crystal; method; remark; ΔZPE of adsorption [eV]; net atoms-in-molecules (AIM) charge of the adsorbate [e]; work-function difference between the surface with and without the adsorbate, one adsorbate per 1.12 nm² [eV]; maximum harmonic vibrational wavenumber of the adsorbate [cm⁻¹]
HCl adsorbed on the Mo (110) facet; rev-vdW-DF2; some starts fell apart, so it may be short-lived; 0.02; -0.02; -0.40; 2615